Computed values

The (001) surface of Zr5Hg3 [P4/mmm] was studied in RPBE, where its adsorption energy of H by RPBE equals -0.558 eV.